DFT results

With transition-state theory on rev-vdW-DF2//r2SCAN+rVV10, we obtain for the reaction O-H* + Ru(tmm)(CO)3 → O-Ru(CO)3(tmm·H)* (Ru(tmm)(CO)3 = tricarbonyl(trimethylenemethane)ruthenium) at a full inhibitor layer of 3-hexyne (bound by hexyne + H* → C6H11*; 2.5 per nm²) on amorphous HfO2 with 6.7 OH per nm² (1.19 nm² cell, gas at 10 Pa) (remark: not checked against measurements; one patch of a glass that a learned potential made; with estimated vibrations) an activation energy for reaction out of the adsorbed state from the Arrhenius equation at 250 °C of 2.79 eV, a log10 of the first-order rate constant for reaction of the adsorbed species, in s⁻¹, at 250 °C of -15.0, a log10 of the reverse rate constant in s⁻¹ at 250 °C of 2.2 and a log10 of the forward turnover frequency in s⁻¹ at 250 °C, neglecting the reverse reaction of -24.0.

Calculations on the splitting of a free GeHF molecule into neutral GeF and H fragments with CCSD(T)//ωB97X-D3(BJ) (remark: not checked against measurements) yield a bond strength (BDE, 0 K) of 2.84 eV.

Calculations on the transition state of the gas-phase abstraction Cu(iPr-amd) + OH → Cu(CH3CH(CH2)NC(CH3)NCH(CH3)CH3) + H2O (doublet path; iPr-amd: N,N'-diisopropylacetamidinate) with ωB97X-D3(BJ) yield a d(C–H) of the breaking bond of 1.48 Å, an order of the breaking carbon-hydrogen bond from Mayer analysis of 0.50, an O-H distance (forming bond) of 1.20 Å and a forming-bond O-H Mayer BO of 0.51.

Calculations on SiMe3(OMe) adsorbed on bare Ge(100), with buckled dimers (p(2×2)) (molecularly adsorbed at 0.78 per nm²) with RPBE-D3//r2SCAN+rVV10 (remark: the same calculation in r2SCAN+rVV10 missed its lab check) yield an adsorption energy (negative if bound) of -0.65 eV.

Calculations on an O atom (bonded to 1 In, 2 Ga and 1 Zn; 3.95 Å from the defect) at interstitial H (charge -1; as a hydroxyl; nearest metals Zn at 2.4 Å, In at 2.7 Å, In at 2.8 Å, Ga at 2.8 Å and Ga at 3.0 Å) in a-In–Ga–Zn–O with cation ratio In:Ga:Zn = 1:3:2 with LAK on r2SCAN geometries (remark: such values missed their lab check; a learned potential made the glass; it may ionize in a larger cell; metals trap two of the electrons, and in HSE06 such forms are almost never as stable as charge +1) yield a C_Q (e²qQ/h) of ¹⁷O of -2.19 MHz.

Calculations on oxygen vacancies in bixbyite indium(III) oxide in #206 (neutral charge state, defect density 1×10²⁰ cm⁻³) with PBEsol (partly with r2SCAN force constants) + T-matrix and Boltzmann transport (remark: the same calculation in r2SCAN missed its lab check; a lower structure may have been missed; this charge state may not be the stable one) yield a reduction in lattice thermal conductivity at 300 K of 30 % and an additional thermal resistivity at 300 K of 34 m K/kW.

Calculations on initially bare Cu(111), after adsorbing 4.6 Cl per nm² (0.66 nm² cell) with r2SCAN+rVV10 yield a mean QTAIM charge of added chlorine bonded to 3 neighbouring Cu in an fcc hollow of -0.53 e and a d$_{avg}$(Cl–Cu) for fcc-hollow Cl adatoms each bound to 3 Cu of 2.358 Å.

With PBEsol at r2SCAN's lattice, we obtain for the Cu$_{\mathrm{i}}$-Al$_{\mathrm{Si}}$ complex in low quartz (silica) (C1 geometry, q = 0) a mean Al–O distance (defect Al to 2 O neighbours) of 1.711 Å.

Calculations on SH elimination from gaseous Zr(SH)$_2$⁺ yielding Zr(SH)⁺ with ωB97M-V//ωB97X-D3(BJ) (remark: not checked against measurements) yield an E$_{diss}$ at 0 K of 3.62 eV.

Calculations on the O-site F dopant in amorphous InGaZnO (In/Ga/Zn = 1/4/1) (former O site (originally 3 × Ga at 1.85/1.90/2.13 Å, 1 × Zn at 2.20 Å), E$_F$ at CB edge, vs. 1/2 F$_2$ and 1/2 O$_2$) with HSE06 (remark: a learned potential made the glass; not checked against measurements; one site in one model) yield a formation energy in charge state +1 of -0.47 eV and a formation energy in charge state -1 of 0.82 eV.

Calculations on wurtzite Al0.75Sc0.25N with Mg on 6.25% of the cation sites and compensating vacancies on 2.08% of the N sites (stress-free, one quasi-random Al33Sc12Mg3N47 cell, uniform polarization reversal through the layered hexagonal structure) with PBEsol (remark: not checked against measurements) yield a polarization reversal barrier of 63.0 meV per formula unit and an E$_{reversed}$ − E$_{initial}$ (dopants fixed in place) of 8.0 meV per formula unit.

With PBEsol + Boltzmann transport with a constant mean free path, we obtain for PbTaS$_2$ in #194 (r2SCAN lattice parameters and atomic positions) (remark: the same calculation in r2SCAN missed its lab check; may not be converged; so anisotropic that a polycrystal's value can lie far from the mean) an apparent Hall density at T = 295 K based on the magnitude of the average R$_H$ of 0.715 ×10²² cm⁻³ and a Hall mobility at 295 K divided by the mean free path in nm of 4.17 cm²/(V s).

Calculations on LaIrGe$_3$ in #107 (r2SCAN lattice parameters and atomic positions) with r2SCAN + SOC + Boltzmann transport with a constant mean free path (remark: the same calculation in r2SCAN missed its lab check) yield an apparent Hall density at T = 295 K based on the magnitude of the average R$_H$ of 3.68 ×10²² cm⁻³ and a Hall mobility at 295 K divided by the mean free path in nm of 0.734 cm²/(V s).

Calculations on SiMe3Cl adsorbed on bare Mo(110) (coverage 0.89 per nm², intact) with vdW-DF2 (remark: the same calculation in r2SCAN+rVV10 missed its lab check; at best metastable, as a reacted form is lower in r2SCAN+rVV10) yield an adsorption energy (negative if bound) of -0.48 eV.

Calculations on vanadium disilicide (VSi$_2$) in #180 (V-rich by 0.2 at.%) with r2SCAN + dilute-defect thermodynamics (remark: this method missed its lab check on diffusion in compounds; a lower path may exist; uses lower magnetic states in which it wasn't relaxed) yield an effective activation energy for V-vacancy-mediated diffusion in the basal plane at 300 °C (formation + migration) of 8.23 eV and an apparent basal-plane diffusion activation energy at 300 °C, Si antisite–vacancy complex mechanism, formation plus migration of 13.34 eV.

With a mean-field microkinetic model on optB88-vdW//rev-vdW-DF2 (worse than guessing on published processes), we obtain for thermal ALD of NiAl on Al/Ni-terminated NiAl(110) from NiCp(NO), then Al(CH3)3, then H2 (doses: 10 Pa for 2 s then 100 Pa for 10 s then 100 Pa for 10 s, with 5 s purges) (remark: this model missed its lab check; the model has no sink for the precursor's carbon, so any that stays limits growth; saturation is unsure, as dense layers rebuild the surface; no growth of NiAl, with solid AlN favoured; that may be false, as this functional puts deposition too far uphill; not yet steady) a net Al growth per cycle at 300 °C of 0.051 atoms/nm² and a net Ni growth per cycle at 300 °C of 0.034 atoms/nm².